{"formula": "the reaction Ni(CH2CHCH2)2* → Ni(CH2CHCH2)(CH2CCH2)* + H* on Ni-terminated δ-Ni2Si(100) (axes b < a < c) precovered with 8.6 SiCl per nm²", "case": "1.05 nm² cell", "xc": "RPBE//rev-vdW-DF2", "remark": "this method puts whole depositions too far uphill; the surface itself rearranges; the layer rearranges into a lower form than its reference; an adsorbed state may be short-lived; the layer has a lower arrangement that the search missed", "reaction energy for separately adsorbed reactants and products [eV]": 2.16}
{"formula": "bare p(2×2) reconstruction of Ge(100), dimers buckled", "case": "reaction AlMe2* → AlMe* + Me* (further dissociation; following AlMe3 → AlMe2* + Me*; the grafted Al is bonded to two Ge of the surface), 1.28 nm² cell", "xc": "r2SCAN+rVV10", "remark": "not checked against measurements", "reaction energy [eV]": -0.26, "reaction energy to the product at the most stable site found [eV]": -0.58}
{"formula": "CH3OH* → CH3O* + H* on Mo(110) precovered with 6.2 I/nm²", "case": "1.12 nm² cell", "xc": "RPBE//rev-vdW-DF2", "remark": "not checked against measurements", "reaction energy for separately adsorbed reactants and products [eV]": -1.12}
{"formula": "hydroxylated rutile SnO2(110), with 4.7 terminal OH and 4.7 bridging OH per nm²", "case": "reaction O-Sn(NMe2)3* + OH → O-Sn(NMe2)2(OH)* + NMe2 (ligand's substitution by a radical; following O-H* + Sn(NMe2)4 → O-Sn(NMe2)3* + HNMe2; the grafted Sn is bonded to one O and one OH of the surface), 1.29 nm² cell", "xc": "r2SCAN+rVV10", "remark": "not checked against measurements; sensitive to the slab's thickness; the starting surface has a lower form", "E(separated products) − E(separated reactants) [eV]": -1.64}
{"formula": "the reaction SiBr3CH3* → SiBr2CH3* + Br* on Si-terminated ZrSi2(021) (axes c < a < b)", "xc": "RPBE//rev-vdW-DF2", "remark": "not checked against measurements", "reaction energy for separately adsorbed reactants and products [eV]": -1.25}
{"formula": "N2H4* → NH2NH* + H* on Rh(111) precovered with 3.0 PF3/nm²", "case": "1.01 nm² cell", "xc": "rev-vdW-DF2", "remark": "not checked against measurements", "reaction energy for separately adsorbed reactants and products [eV]": -0.28}
{"formula": "reaction SiH3N(CH3)2* → N(CH3)2* + SiH3* on Ru/Si-terminated CsCl-type RuSi(110) precovered with 14.4 Si per nm²", "case": "0.97 nm² cell", "xc": "RPBE//rev-vdW-DF2", "remark": "not checked against measurements; the surface itself rearranges", "reaction energy for separately adsorbed reactants and products [eV]": -0.80}
{"formula": "step Ru(chd)(CO)3* → Ru(cyclo[CH2CHCHCHCHCH])(CO)3* + H* on an Ru(10-15) slab carrying 5.9 preadsorbed CO per nm²", "case": "1.69 nm² cell, chd: 1,3-cyclohexadiene", "xc": "rev-vdW-DF2", "remark": "this method puts whole depositions too far uphill; an adsorbate's ring lies on the surface, and has nearly left its metal; an adsorbed state may be short-lived", "reaction energy for separately adsorbed reactants and products [eV]": -0.89}
{"formula": "cyclo[CH(SiH2)CHCHCHCH](ads) → cyclo[CH(SiH)CHCHCHCH](ads) + H(ads) over Si-terminated Mo5Si3 (110)", "xc": "rev-vdW-DF2", "remark": "not checked against measurements", "reaction energy for separately adsorbed reactants and products [eV]": -0.05}
{"formula": "H-transfer step from adsorbed H2O to the Ir(100) surface, H2O* → OH* + H*", "xc": "optB88-vdW//rev-vdW-DF2", "remark": "not checked against measurements", "reaction energy for separately adsorbed reactants and products [eV]": -0.43}
{"formula": "the reaction AlH2Cl* → AlH2* + Cl* on Al-terminated NiAl(100)", "xc": "RPBE//rev-vdW-DF2", "remark": "this method puts whole depositions too far uphill", "reaction energy for separately adsorbed reactants and products [eV]": -0.10}
{"formula": "amorphous InGaZnO4", "case": "reaction Ga-O + H2O → Ga-OH + H-O of one molecule with one Ga-O bond, at one 2.13 Å bond picked for a low transition state, with the attacked Ga bonded to 5 O, and the leaving O to 2 Zn, 1 In and 1 Ga at angles of 93°, 121° and 129° to the bond", "xc": "PBE0-D3(BJ) on r2SCAN+rVV10 geometries", "remark": "the same calculation in r2SCAN+rVV10 missed its lab check on reaction energies; a learned potential made the glass; other bonds change too; the search is unsure in glasses with a metal; the molecule falls apart with no barrier", "energy of reaction from the separated gas molecule and glass, negative when energetically favored [eV]": -0.34}
{"formula": "Al(C2H5)Cl2(ads) → AlCl2(ads) + C2H5(ads) on Al-terminated ZrAl3-type ZrAl3(110)", "xc": "r2SCAN+rVV10//rev-vdW-DF2", "remark": "this method puts whole depositions too far uphill", "reaction energy for separately adsorbed reactants and products [eV]": 0.37}
{"formula": "Al(C2H5)Cl* dissociation to Al(C2H5)* + Cl* on the RuAl(110) surface exposing both Al and Ru", "xc": "RPBE//rev-vdW-DF2", "remark": "this method puts whole depositions too far uphill", "reaction energy for separately adsorbed reactants and products [eV]": -0.12}
{"formula": "amorphous As2Se3", "case": "reaction Se-Se + HF → Se-F + H-Se of one molecule with one Se-Se bond, lowest found in a search over such bonds", "xc": "r2SCAN on r2SCAN+rVV10 geometries", "remark": "the same calculation in r2SCAN+rVV10 missed its lab check on reaction energies; a learned potential made the glass; the attacked bond doesn't fully break", "energy of reaction from the separated gas molecule and glass, negative when energetically favored [eV]": 1.19}
{"formula": "the reaction SiFI* → SiF* + I* on Si-terminated HfSi(210) (axes b < c < a)", "xc": "optB88-vdW//rev-vdW-DF2", "remark": "not checked against measurements", "reaction energy for separately adsorbed reactants and products [eV]": -0.10}
{"formula": "β-Si3N4(0001) functionalized with 6.0 NH2 and 6.0 NH per square nanometer", "case": "reaction N-H* + N-B(NH2)2* → (N)2B(NH2)* + NH3 (condensation; following N-H* + BCl3 → N-BCl2* + HCl and then N-BCl2* + NH3 → N-BCl(NH2)* + HCl and then N-BCl(NH2)* + NH3 → N-B(NH2)2* + HCl; the grafted B is bonded to one NH of the surface), 1.50 nm² cell", "xc": "HSE06-D3(BJ)//r2SCAN+rVV10 with a ωB97M-V cluster correction", "remark": "not checked against measurements", "reaction energy ΔE with the products at infinite separation [eV]": 1.04, "ΔE_rxn to the adsorbed products, prior to product desorption [eV]": 1.16}
{"formula": "H-terminated 4H-SiC(0001) (one H per surface Si atom)", "case": "etch step (*C)3SiH + H2O2(g) → (*C)2SiH(OH) + *C(OH) (H2O2 breaking the Si-C back bond), 0.98 nm² cell", "xc": "r2SCAN+rVV10", "remark": "not checked against measurements; on the hexagonally stacked one of this polytype's two terraces; other bonds change too", "energy change on forming the product from the separated reactants [eV]": -0.30}
{"formula": "Si(100)-(2×1):H with one H per dimer atom", "case": "etch step F2(g) → F (on a further Si and a further Si) + F (on the site's own Si), with the surface's Si-Si parted (the first reaction of F2 near the Si-Si dimer bond of (*Si)2(*SiH)SiH; biaxially strained by +2%), 1.23 nm² cell", "xc": "RPBE//r2SCAN+rVV10", "remark": "not checked against measurements", "energy change on forming the product from the separated reactants [eV]": -5.05}
{"formula": "low-cristobalite SiO2(101) with 4.9 NH2 per square nanometre", "case": "etch step (*O)SiF3 + HCl(g) → *OH + SiClF3(g) (HCl breaking the last Si-O back bond; once the site has reacted with 2 HF), 1.63 nm² cell", "xc": "HSE06-D3(BJ)//r2SCAN+rVV10", "remark": "not checked against measurements; the surface is metastable, as it has a lower form", "net energy change from isolated reactants to isolated products [eV]": 0.73, "rxn energy (sep. reactants → sep. products, best site found) [eV]": 0.49, "ΔE (separated reactants → adsorbed products) [eV]": 0.27}
{"formula": "decomposition of adsorbed Ti(CH2)Cl3 to adsorbed TiCl3 and adsorbed CH2 on Si/Ti-terminated Ti5Si3(0001)", "xc": "rev-vdW-DF2", "remark": "this method puts whole depositions too far uphill; the program warned about an electronic state", "reaction energy for separately adsorbed reactants and products [eV]": -1.33}
{"formula": "step Al(C2H5)(ad) + H(ad) → Al(ad) + C2H6(ad) on the Al termination of Ni2Al3(10-11)", "xc": "optB88-vdW//rev-vdW-DF2", "remark": "this method puts whole depositions too far uphill", "reaction energy for separately adsorbed reactants and products [eV]": 0.20}
{"formula": "(001)-oriented Si with an otherwise H-saturated 2×1 surface reconstruction", "case": "reaction F* + H* → HF(g) (recombinative desorption) at facing atoms of two dimer rows (Ge-F and Ge-H), 2.36 nm² cell", "xc": "HSE06-D3(BJ)//r2SCAN+rVV10 with a ωB97M-V cluster correction", "remark": "not checked against measurements; a state with two lone dangling bonds may have a lower, spin-polarized form", "ΔE_rxn to the adsorbed products, prior to product desorption [eV]": 2.02}
{"formula": "CHCCHCHO(ads) → CCHCHO(ads) + CH(ads) on Pt(111)", "xc": "r2SCAN+rVV10//rev-vdW-DF2", "remark": "not checked against measurements", "reaction energy for separately adsorbed reactants and products [eV]": -0.81}